r²SCAN with HSE06 band edges gives antisite tantalum on the lithium sublattice in orthorhombic LiTaO$_{3}$ (lithium metatantalate) in Pnma, No. 62 (in the growth environment that most promotes this defect) (remark: further charges may be stable) a formation energy at the VBM for charge state +4 of -12.16 eV, a formation energy at the VBM for charge state +3 of -9.03 eV and a formation energy at the VBM for charge state +2 of -5.39 eV.
r²SCAN with HSE06 band edges predicts that Sr vacancy in tetragonal SrHfO3 in I4/mcm (remark: The perfect crystal gains by a distortion that a defect or a carrier set off in another calculation, so it is probably unstable at 0 K, and these numbers are for the undistorted form) has a ZPL energy for electron capture by the -1 charge state of 4.68 eV, an E$_{rel}$ (e⁻ capture at q = -1) of 1.26 eV, an avg. phonon energy (e⁻ capture at q = -1) of 49 meV, a lower limit of the Huang-Rhys parameter for electron capture at q = -1 of 25.7, a classical CC-diagram barrier to nonradiative electron trapping by a defect of charge -1 of 2.31 eV and a PL peak position for radiative electron capture by the -1 charge state of 3.42 eV.
r²SCAN with HSE06 band edges predicts that As on Zn's site in wurtzite ZnO in P63mc (in the growth that favours it most) (remark: further charges may be stable) has a formation energy (E$_{F}$ = E$_{g}$/2) of 0.40 eV.
HSE06 hybrid DFT predicts that a bromine substitutional on selenium in orthorhombic PtGeSe in Pca2$_{1}$, No. 29 (remark: further charges may be stable) has a charge-state transition level (0/+) referenced to the VBM of 0.85 eV and a donor ionization energy (0/+) of 0.00 eV.